{"formula": "BaZnAl2", "sg": "R3m", "xc": "DFT-r2SCAN", "mean atoms-in-molecules (AIM) basin volume for Ba [Å3]": 31.1, "mean atoms-in-molecules (AIM) basin volume for Zn [Å3]": 26.4, "mean atoms-in-molecules (AIM) basin volume for Al [Å3]": 23.4}
{"formula": "Sr2CeThAs4", "sg": "P2/m", "xc": "r2SCAN+rVV10", "elastic modulus c46 [GPa]": 15.7}
{"formula": "Ir2NiW", "sg": "Pmmm", "xc": "DFT-r2SCAN", "enthalpy of formation [eV/atom]": -0.20}
{"formula": "Li2RbSeCl", "sg": "I4mm", "xc": "r2SCAN+rVV10", "basal-plane hole effective mass [m₀]": 1.2}
{"formula": "AcAg2Ge2", "sg": "I4/mmm", "xc": "DFT-r2SCAN", "calculated energy band gap [eV]": 0.00}
{"formula": "CeAgCs2Cl6", "sg": "Fm-3m", "xc": "r2SCAN+U", "saturation magnetisation μ_0M_s [T]": 0.036}
{"formula": "NpInPb2O8", "sg": "Cmmm", "xc": "DFT-r2SCAN", "total DOS at the Fermi energy calculated with SOC [per eV per atom]": 0.14}
{"formula": "CaPt", "sg": "P63/mmc", "xc": "DFT-r2SCAN", "average volume per atom [Å3/atom]": 24.1}
{"formula": "Ba2PdCrO6", "sg": "P-3m1", "xc": "DFT-r2SCAN", "magnitude of the Cr quadrupole coupling constant [MHz]": 32.6, "Cr NQR frequency ν_NQR (highest line) [MHz]": 16.3, "principal EFG component Vzz at the O site [×10²¹ V/m²]": 12.0, "(Vxx − Vyy)/Vzz at the O site": 0.68, "magnitude of the O quadrupole coupling constant [MHz]": 7.41, "O NQR frequency ν_NQR (highest line) [MHz]": 2.07}
{"formula": "La2Pd3CuSb4", "sg": "P-4m2", "xc": "DFT-r2SCAN", "occupation n_5d per La atom": 2.1, "normalized first moment of the occupied La 5d projected density of states about EF [eV]": -2.54, "occupation n_4f per La atom": 0.2, "normalized first moment of the occupied La 4f projected density of states about EF [eV]": -1.67, "occupation n_4d per Pd atom": 9.3, "normalized first moment of the occupied Pd 4d projected density of states about EF [eV]": -3.63}
{"formula": "TiO(SO4)·H2O", "sg": "P2_12_12_1", "xc": "DFT-r2SCAN", "magnitude of the S quadrupole coupling constant [MHz]": 4.36, "S NQR frequency ν_NQR (highest line) [MHz]": 2.28}
{"formula": "AuPdSr2N", "sg": "P4/mmm", "xc": "DFT-r2SCAN", "imaginary part of the interband dielectric function at 0.5 eV": 34, "imaginary part of the interband dielectric function at 0.75 eV": 13, "imaginary part of the interband dielectric function at 1 eV": 7.1, "imaginary part of the interband dielectric function at 1.25 eV": 6.0, "imaginary part of the interband dielectric function at 1.5 eV": 5.6, "imaginary part of the interband dielectric function at 2 eV": 6.1}